Calculations on the reaction Ni(CH2CHCH2)2(a) → Ni(CH2CHCH2)(CH2CHCH)(a) + H(a) on δ-Ni2Si(100), Ni termination, b < a < c axis convention with RPBE//rev-vdW-DF2 (remark: this method puts whole depositions too far uphill) yield a reaction energy E_rxn, non-interacting separate adsorbates of 0.15 eV.
With rev-vdW-DF2, we obtain for the reaction C2H5* → CH3* + CH2* on Al-terminated θ-CuAl2(001) (remark: not checked against measurements) a reaction energy E_rxn, non-interacting separate adsorbates of -0.41 eV.
With rev-vdW-DF2, we obtain for CCHCHCCHC* → CHCCHCHC* + C* on N-precovered Rh(111) (4.0 N/nm²) (periodic surface cell of 1.01 square nanometres) (remark: not checked against measurements; the layer rearranges into a higher form than its reference, and a lower one may exist) a reaction energy E_rxn, non-interacting separate adsorbates of 0.30 eV.
Calculations on the reaction Ru(EtCp)2 → Ru(EtCp)* + EtCp* (Ru(EtCp)2 = bis(ethylcyclopentadienyl)ruthenium) on Al2O3 (amorphous, bare surface) (1.11 nm² periodic slab model) with optB88-vdW//r2SCAN+rVV10 (remark: not checked against measurements; one patch of a glass that a learned potential made) yield a final-state energy with products adsorbed, relative to reactants at infinite separation of -0.10 eV.
With optB88-vdW//rev-vdW-DF2, we obtain for the reaction Mo(N(CH3)2)2* + H* → Mo(N(CH3)2)* + HN(CH3)2* on Mo/N-terminated β-Mo2N(001) (remark: this method puts whole depositions too far uphill) a reaction energy E_rxn, non-interacting separate adsorbates of 0.97 eV.
With rev-vdW-DF2, we obtain for surface decomposition of SiH2Br* to SiH2* + Br* on the Si termination of NbSi2(10-12) (remark: not checked against measurements) a reaction energy E_rxn, non-interacting separate adsorbates of -0.60 eV.
Calculations on the reaction SiI3CH2CHCH2* → CH2CHCH2* + SiI3* on Si-terminated CoSi2(111) with r2SCAN+rVV10//rev-vdW-DF2 (remark: not checked against measurements) yield a reaction energy E_rxn, non-interacting separate adsorbates of -1.05 eV.
With PBE0-D3(BJ) on r2SCAN+rVV10 geometries, we obtain for the reaction Y-O + H2O → Y-OH + H-O of one molecule with one Y-O bond in a-Y2O3 (a single bond of length 3.91 Å selected for low TS energy, target Y bound to 5 O, departing O bound to 3 Y at 81°, 89° and 136° from the bond) (remark: the same calculation in r2SCAN+rVV10 missed its lab check on reaction energies; a learned potential made the glass; other bonds change too; the search is unsure in glasses with a metal; the molecule falls apart with no barrier; the attacked bond doesn't fully break; counted from a lower form of the glass) a net reaction energy E_rxn (reference: molecule in vacuum and empty glass matrix, negative values favorable) of -1.22 eV.
Calculations on the surface reaction SiH2* → SiH* + H* on the Si-terminated MnP-type RhSi(011) surface (axes b < a < c) with RPBE//rev-vdW-DF2 (remark: not checked against measurements) yield a reaction energy E_rxn, non-interacting separate adsorbates of -0.13 eV.
With optB88-vdW//r2SCAN+rVV10, we obtain for the reaction MoF6 → MoF5* + F* at a full inhibitor layer of 3-hexyne (bound by hexyne → C6H9* + ½ H2; 3.4 per nm²) on clean W(110) (1.48 nm² periodic slab model) (remark: not checked against measurements; a product has no bond to the surface, and might desorb) a final-state energy with products adsorbed, relative to reactants at infinite separation of -1.29 eV.
Calculations on CH3CH2CH2* → CH3CHCH2* + H* on Ru(10-11) with RPBE//rev-vdW-DF2 (remark: not checked against measurements) yield a reaction energy E_rxn, non-interacting separate adsorbates of -0.36 eV.
Calculations on the reaction SnCl4(g) + H* → SnCl3* + HCl(g) (exchange with a surface group; the two bonds swap partners) at a surface Si atom on H-covered Si(111) (1.15 nm² cell) with rev-vdW-DF2//r2SCAN+rVV10 (remark: not checked against measurements; other bonds change too) yield an energy of reaction ΔEr (reactants and products both separated) of -0.33 eV, a net energy change for adsorption plus surface reaction, starting from separated reactants and excluding product desorption of -0.60 eV and an energy cost of releasing the product molecule from the surface into the gas phase of 0.26 eV.
Calculations on surface decomposition of CH3NH* to CH3N* + H* on the Si termination of NiSi2(111) with r2SCAN+rVV10//rev-vdW-DF2 (remark: not checked against measurements) yield a reaction energy E_rxn, non-interacting separate adsorbates of 1.14 eV.
With optB88-vdW//r2SCAN+rVV10, we obtain for the reaction CHO2* → CHO* + O* at a full inhibitor layer of HCOOH (bound by HCOOH → CHO2* + ½ H2; 5.6 per nm²) on TiN(100) (clean surface) (1.78 nm² periodic slab model) (remark: r2SCAN+rVV10 missed its lab check on layers' densities and losses; the products may lie far above their lowest places) an energy of reaction to the adsorbed products of 2.20 eV.
With optB88-vdW//rev-vdW-DF2, we obtain for CH3CCHCH(ads) → CH2CCHCH(ads) + H(ads) on Si-terminated PtSi(011) (axes b < a < c) (remark: not checked against measurements) a reaction energy E_rxn, non-interacting separate adsorbates of -0.19 eV.
Calculations on the Langmuir–Hinshelwood step MoO(OH)Cl2* + H* → MoOCl2* + H2O* on the Si-terminated (10-11) plane of hexagonal-phase MoSi2 with rev-vdW-DF2 (remark: this method puts whole depositions too far uphill) yield a reaction energy E_rxn, non-interacting separate adsorbates of 0.30 eV.
Calculations on the reaction Ti(cyclo[CCHCHCHCHCH])* → Ti* + cyclo[CCHCHCHCHCH]* on Si-terminated C49-TiSi2(021) (axes a < c < b) with rev-vdW-DF2 (remark: this method puts whole depositions too far uphill) yield a reaction energy E_rxn, non-interacting separate adsorbates of 0.94 eV.
Calculations on the etch step Cl2(g) → Cl (on a further Si) + Cl (on a further Si), with the surface's Ge-Si and Ge-Si parted (the first reaction of Cl2 near the Ge-Ge back bond of (*Ge)2(*SiH)GeH) on Si0.5Ge0.5(100)-2×1 capped with one H per dimer atom (in-plane supercell area: 1.22 nm2) with RPBE//r2SCAN+rVV10 (remark: not checked against measurements; one random arrangement of the alloy; the path was followed in a higher electronic state) yield a ΔE_rxn (separated reactants → product) of -0.64 eV.
With HSE06-D3(BJ)//r2SCAN+rVV10, we obtain for the reaction [C4H10O3P]* + Ru(tmm)(CO)3 → [C4H10O3P]Ru(tmm)(CO)2* + CO (Ru(tmm)(CO)3 = tricarbonyl(trimethylenemethane)ruthenium) at a full inhibitor layer of butylphosphonic acid (bound by BuPO3H2 + OH* → PC4H10O3* + H2O; 1.4 per nm²) on amorphous WO3 slab with a surface OH density of 4.1 per nm², modeling the native oxide on tungsten (1.46 nm² periodic slab model) (remark: not checked against measurements; its electronic state is in doubt; may be too low, as electrons probably enter the slab's coarsely sampled conduction band; one patch of a glass that a learned potential made) a final-state energy with products adsorbed, relative to reactants at infinite separation of 1.06 eV.
With r2SCAN+rVV10, we obtain for the reaction MoO2Cl2 → MoO2Cl* + Cl* at a full inhibitor layer of trimethoxy(propyl)silane (bound by Si(nPr)(OMe)3 + H* → SiC5H13O2* + CH4O; 2.5 per nm²) on amorphous HfO2 with 6.7 OH per 100 Å² of surface (1.19 nm² periodic slab model) (remark: not checked against measurements; in the adsorbed product the ligand only bridges to the surface; one patch of a glass that a learned potential made) a final-state energy with products adsorbed, relative to reactants at infinite separation of -1.28 eV.
Calculations on the reaction RhCp(CO)2* + H* → Rh(CO)2* + CpH* on Al/Rh-terminated RhAl(110) with optB88-vdW//rev-vdW-DF2 (remark: this method puts whole depositions too far uphill) yield a reaction energy E_rxn, non-interacting separate adsorbates of -0.42 eV.
With r2SCAN+rVV10, we obtain for the reaction HfCp(NMe2)3 → Hf(C5H5)(NMe2)2* + NMe2* (HfCp(NMe2)3 = (cyclopentadienyl)tris(dimethylamido)hafnium) on amorphous MoO3 with an OH density of 4.1 nm⁻², as a model of native Mo oxide (1.46 nm² periodic slab model) (remark: not checked against measurements; one patch of a glass that a learned potential made) a ΔEr for forming the adsorbed products from the non-interacting reactants, with the surface annealed of -1.86 eV.
Calculations on NBN* → BN* + N* on Ir(111) with RPBE//rev-vdW-DF2 (remark: not checked against measurements) yield a reaction energy E_rxn, non-interacting separate adsorbates of -0.39 eV.
Calculations on the reaction [C2F3O2]* + HfCl4 → Cl* + [C2F3O2]HfCl3 at a full inhibitor layer of CF3COOH (bound by CF3COOH + OH* → C2O2F3* + H2O; 3.4 per nm²) on amorphous SiO2 with 4.1 OH per 100 Å² of surface (1.45 nm² periodic slab model) with r2SCAN+rVV10 (remark: not checked against measurements; one patch of a glass that a learned potential made; the slab has a lower form) yield a final-state energy with products adsorbed, relative to reactants at infinite separation of -0.39 eV and a reaction energy including product desorption, relative to the separated reactants of 0.27 eV.
Calculations on the reaction of adsorbed Al(CH3)3Cl with adsorbed MoOCl2 to form adsorbed Al(CH3)2Cl and MoO(CH3)Cl2 on Mo(110) with rev-vdW-DF2 (remark: this method puts whole depositions too far uphill; a pose with a barely broken bond is lower; a bond is so stretched that an adsorbate may be little more than its pieces) yield a reaction energy E_rxn, non-interacting separate adsorbates of -0.90 eV.
With RPBE//rev-vdW-DF2, we obtain for the reaction SiF* → F* + Si* on Si/Ti-terminated Ti5Si3(0001) (remark: not checked against measurements; its magnetic state may differ from rev-vdW-DF2's; the program warned about an electronic state) a reaction energy E_rxn, non-interacting separate adsorbates of -0.92 eV.
Calculations on the reaction Zr-O + H2O → Zr-OH + H-O of one molecule with one Zr-O bond in a-ZrSiO4 (single reaction site picked for a low TS: breaking bond 2.09 Å, first shell of attacked Zr 5 O, first shell of leaving O 3 Zr, angles to the bond at leaving atom 98° and 149°) with PBE0-D3(BJ) on r2SCAN+rVV10 geometries (remark: the same calculation in r2SCAN+rVV10 missed its lab check on reaction energies; a learned potential made the glass; other bonds change too; the search is unsure in glasses with a metal; the attacked bond doesn't fully break) yield a net reaction energy E_rxn (reference: molecule in vacuum and empty glass matrix, negative values favorable) of -1.23 eV.
Calculations on the reaction CpH* → (Cp)* + H* on Si-terminated Mo3Si(110) with rev-vdW-DF2 (remark: not checked against measurements) yield a reaction energy E_rxn, non-interacting separate adsorbates of 0.40 eV.
With rev-vdW-DF2//r2SCAN+rVV10, we obtain for the reaction [C2H5O]* + Hf(OtBu)4 → OtBu* + [C2H5O]Hf(OtBu)3 (Hf(OtBu)4 = tetrakis(tert-butoxo)hafnium) at a full inhibitor layer of ethanol (bound by EtOH → C2H5O* + ½ H2; 4.7 per nm²) on clean Cu(111) (1.48 nm² periodic slab model) (remark: not checked against measurements; a surface atom is drawn up, over an unknown barrier) a reaction energy including product desorption, relative to the separated reactants of 1.20 eV.
Calculations on CH3CH2CH2* dissociation to CH3CHCH2* + H* on the (110) face of the γ phase of TiAl, Al-terminated with RPBE//rev-vdW-DF2 (remark: not checked against measurements) yield a reaction energy E_rxn, non-interacting separate adsorbates of 0.22 eV.
With r2SCAN+rVV10//rev-vdW-DF2, we obtain for the dissociation of SiI3N(C(CH3)(NCH3))(CH3)* into SiI2N(C(CH3)(NCH3))(CH3)* and I* on Si-terminated IrSi(011) (b < a < c setting) (remark: not checked against measurements; a lower, chelated state may have been missed) a reaction energy E_rxn, non-interacting separate adsorbates of -2.60 eV.
Calculations on the reaction N-H* + HfCpCl3 → N-Hf(C5H5)Cl2* + HCl (HfCpCl3 = trichloro(cyclopentadienyl)hafnium) on a-Si3N4 with an areal density of 4.3 per nm² for NH2 and 4.3 per nm² for NH (1.16 nm² periodic slab model) with r2SCAN+rVV10 (remark: not checked against measurements; its edge-sharing tetrahedra may be unusually reactive; one patch of a glass that a learned potential made; the slab has a lower form) yield a reaction energy including product desorption, relative to the separated reactants of -0.22 eV.